Computed values

FrKNaSb (P$\bar{3}$m1) by PET-MAD-S 1.6+D3(BJ) (machine-learned potential) -> bulk modulus K 11 GPa
CsRb$_2$TcO$_4$ (I$\bar{4}$) by PBEsol -> bulk modulus K 28 GPa
YAgSe$_2$ (R$\bar{3}$m) by PBEsol -> bulk modulus K 69 GPa
Ba$_2$TiO$_3$F$_2$ (P4/nmm) by SevenNet-l3i5 (machine-learned potential) -> bulk modulus K 82 GPa
YGaCl$_6$ (Fm$\bar{3}$m) by SevenNet-0 (machine-learned potential) -> bulk modulus K 36 GPa
VSn2O6 (P42/mnm) by PET-OMat-S (machine-learned potential) (remark: not the ground state) -> bulk modulus K 187 GPa
Hf4C3 (R-3m) by PBEsol -> bulk modulus K 185 GPa
Cu$_6$In$_2$SnSb (P$\bar{6}$m2) by PET-OMat-S (machine-learned potential) -> bulk modulus K 80 GPa